Pd7Au (space group Fm-3m), Co substituting for Pd (next to 2 Au and 10 Pd), 3.57% Co / r²SCAN / lattice parameter along the a axis: 7.862 Å / mean dopant-site bond length (CN = 12): 2.743 Å / relative change in volume per atom: -0.431 %